r²SCAN+rVV10 run on tricarbonyl(2,3-dimethylbutadiene)ruthenium adsorbed on α-cristobalite SiO2(101) with 2.4 OSiMe3 and 2.4 OH per nm², coverage 0.61 per nm², intact (remark: not checked against measurements; distant slab atoms move, so it may depend on the cell's size; one of several forms of this termination) finished: electronic adsorption energy ΔE_ads, exothermic negative = -0.62 eV